[r2SCAN] Ag2PdSc3 (space group P4/mmm, tetragonal), neutral Pd vacancy (VPd), 24-atom cell: average outward breathing displacement of the defect's nearest neighbours = -0.025 angstrom, maximum host-atom displacement = 0.026 angstrom
[PBEsol] AlAu2Pd3 (space group Cmmm, orthorhombic), (010)-oriented surface, 12.4 Å film: mean density of states in a window of roughly ±0.2 eV centred on E_F = 0.280 states/eV per atom
[PBEsol] Sc4RuCo (space group I422), (100) surface, 12.5 Å film: mean density of states in a window of roughly ±0.2 eV centred on E_F = 0.890 states/eV per atom
[r2SCAN] In2Ga2PAs3 (space group Pm): calculated largest spacing between adjacent energy levels near the Fermi level = 0.534 eV, calculated HOMO-LUMO gap = 0.534 eV
[PET-OMat-S (machine-learned potential)] CuNi3 (space group R-3m, rhombohedral): E_f = 0.02 eV per atom
[r2SCAN] In4ScN5, (100)-oriented film, about 7 Å thick ({310} on the underlying cubic axes), with Y for the outermost In: electron affinity (EA) = 2.81 eV
[PBEsol] Ir2BaB2 (space group I4/mmm, tetragonal): E_f = -0.49 eV per atom
[PBEsol] Sn3VS8 (space group R-3m, rhombohedral), Sb-on-S substitution (Sb(S)) (next to 3 Sn), 1 in 16: mean density of states in a window of roughly ±0.4 eV centred on E_F = 0.326 states/eV per atom, net spin magnetisation per cell = 0.000 μ_B, largest atomic spin magnetic moment = 0.000 μ_B
[r2SCAN] ScNbGe (space group P4/nmm), (001) surface, 22.1 Å film: specific surface energy = 1.10 J/m2
[MS-B86bl] MnC2O6 (space group R-3, rhombohedral): largest atomic spin magnetic moment = 2.799 μ_B
[r²SCAN+D3(BJ)-ATM] ZnMgS2 (space group Pnma, orthorhombic), (010)-oriented surface, 9.1 Å film: electron affinity (EA) = 3.17 eV
[PET-OMat-S (machine-learned potential)] Fe6CoSi (space group P4/mmm), Sb substituting for Si, 1 in 4: substitution energy E_sub = 1.85 eV
[PET-MAD-S 1.6 (machine-learned potential)] RhAg2Zn5 (space group I4/mmm), (100) surface, 9.8 Å film: specific surface energy = 1.22 J/m2
[PBEsol] Al2Ga3N4P (space group Cm, monoclinic): mean density of states in a window of roughly ±0.4 eV centred on E_F = 0.087 states/eV per atom
[MACE-MPA-0 (machine-learned potential)] Fe3C (space group P6322), neutral C interstitial, 24-atom cell, C-rich (remark: doubtful: the cell's symmetry or starting geometry may have kept it from a lower structure): E_f = 1.63 eV
[HISS+SOC] Cs3K2AuAs2, (11-20) film, about 9 Å thick (on the ordered crystal's own axes), with Ag for the outermost Au: electron affinity (EA) = 1.89 eV